Simulation summary

Q: What does mBEEF give for IrSiZr (Pnma)?
A: The formation enthalpy is -1.2 eV/atom.

Q: What does HSEsol give for MoSe8Ti5 (P-1) (closely spaced dopants) (remark: doubtful: it includes the strain energy of another functional's geometry)?
A: The defect pairing energy (negative when pairing is favourable) is 0.042 eV.